Simulation summary

| Compound | System | Method | Remark | Result |
|---|---|---|---|---|
| the reaction RhCp(CO)2* → Rh(cyclo[CCHCHCHCH])(CO)2* + H* on Rh(211) precovered with 7.9 O per nm² | 1.78 nm² cell | harmonic transition-state theory on r2SCAN+rVV10//rev-vdW-DF2 | the same calculation in rev-vdW-DF2 missed its lab check on clean surfaces' barriers; the layer rearranges into a higher form than its reference, and a lower one may exist; an adsorbate's ring lies on the surface, and has nearly left its metal; the slab's lower magnetic state isn't used; may be too fast, as any rise to the separated fragments isn't counted | 200 °C forward rate constant, log10(k/s⁻¹) 4.3; 300 °C forward rate constant, log10(k/s⁻¹) 5.9; 400 °C forward rate constant, log10(k/s⁻¹) 7.0 |
| the aqueous cleavage of the W-N bond of WO2(OH)-NHWO2OH (a cluster model of the oxidised surface of a nitride of W) by HF | 3 further explicit waters, etchant at 1 mol/L, a path on which the metal first binds the new group | PBE0-D3(BJ)/SMD//B3LYP-D4 | this method missed its lab check; the change with temperature is unreliable; the metal has fewer neighbors than in many solids, so may react far more easily than its film; the metal may hold too few waters; ωB97M-V's barriers on metals are below measured ones; forms with a further bridge, which can be much lower, were left out | per-bond log10 TST rate (rate in s⁻¹) for 1 M etchant at T = 80 °C 10.8 |
| Y,F-codoped polar orthorhombic Hf0.5Zr0.5O2 (Pca2₁) with Y on 12.5% of cation sites and F on 6.25% of anion sites | stress-free, one Hf14Zr14Y4O60F4 SQS, monodomain, 1 = long axis, 3 = polarization direction with fluorite as the nonpolar reference | DFT (LDA) | not checked against measurements | piezoelectric tensor element e33 -1.41 C/m2; piezoelectric tensor element e31 -0.98 C/m2; piezoelectric tensor element e32 -1.28 C/m2; piezoelectric tensor element e15 -0.11 C/m2; piezoelectric tensor element e24 0.69 C/m2 |
| amorphous In-Ga-Zn oxide (In:Ga:Zn = 2:3:1) | O atom (bonded to 2 Ga and 1 Zn; 3.65 Å from the defect) at an O vacancy holding two H (charge 0; as two H on metals; the missing O was bonded to 2 In and 1 Ga; nearest metals Ga at 1.8 Å, In at 2.1 Å, In at 2.5 Å, Ga at 3.0 Å and Zn at 3.0 Å) | LAK on r2SCAN geometries | such values missed their lab check; a learned potential made the glass | ¹⁷O NMR quadrupolar coupling parameter C_Q 3.53 MHz |